First-principles data

| Crystal | Space group | Functional | Result |
|---|---|---|---|
| In₁₆Ga₁₅Si₂P₃₁ | Pm, No. 6 | r²SCANh | calculated E_gap with SO coupling 0.79 eV; decomposition energy (negative if stable) 52 meV atom⁻¹ |
| CuNb₃F₁₈ | R3̄, No. 148 | DFT-HSE06 | calculated E_gap with SO coupling 3.68 eV |